When rhombohedral CsTaF₆ (cesium hexafluorotantalate) [R-3m] (with the lattice vectors of RbTaF₆) is calculated with hybrid DFT (HSE06), the average nearest-neighbour interatomic distance is 2.073 Å and the ⟨d⟩ from the Cs site to its 12 NNs is 3.257 Å.

When cubic cesium rubidium vanadium nitride (CsRbV₂N₄) [F-43m] ((001) plane strained biaxially by -3.6%, remaining dimensions unchanged) is calculated with hybrid DFT (HSE06), the average nearest-neighbour interatomic distance is 2.133 Å, the min. Cs–1NN distance is 3.307 Å and the maximum distance from Cs to its first-shell neighbors is 3.485 Å.

We ran DFT (r2SCAN) on hexagonal AuMo₄GeC₂ [P-6m2] (-2.4% strain along the [11-20] axis, no transverse cell relaxation) and found that its average nearest-neighbour interatomic distance is 2.253 Å, its min. Au–1NN distance is 2.877 Å and its maximum distance from Au to its first-shell neighbors is 3.111 Å.

When monoclinic Ag₅Se₂Cl [C2/m] ((001) plane strained biaxially by +2.4%, remaining dimensions unchanged) is calculated with hybrid DFT (HSE06), the average nearest-neighbour interatomic distance is 2.632 Å, the min. Ag–1NN distance is 2.527 Å and the maximum distance from Ag to its first-shell neighbors is 3.603 Å.

When rhombohedral CaIn₂O₄ (calcium indate) [R-3m] (with the lattice vectors of SrIn₂O₄) is calculated with r²SCAN+rVV10, the average nearest-neighbour interatomic distance is 2.132 Å and the ⟨d⟩ from the Ca site to its 6 NNs is 2.464 Å.

We ran DFT (r2SCAN) on trigonal tantalum tungsten nitride (TaWN₂) [P-3m1] (with the lattice vectors of TaNbN₂) and found that its average nearest-neighbour interatomic distance is 2.230 Å and its ⟨d⟩ from the W site to its 6 NNs is 2.219 Å.

We ran DFT (r2SCAN) on Ir4SiGe [Pmn21] (+1.8% shear strain between [100] and [001]) and found that its average nearest-neighbour interatomic distance is 2.450 Å, its min. Si–1NN distance is 2.402 Å and its maximum distance from Si to its first-shell neighbors is 2.536 Å.

We ran DFT (r2SCAN) on A15 IrV₃ (+4.5% shear deformation between [110] and [001]) and found that its average nearest-neighbour interatomic distance is 2.443 Å, its min. Ir–1NN distance is 2.629 Å and its maximum distance from Ir to its first-shell neighbors is 2.695 Å.